Task: estimate the r2SCAN result for orthorhombic Cr1 Mn1 P2 (Pmn21, no. 31).
Answer: mean atomic volume 14 Å3/atom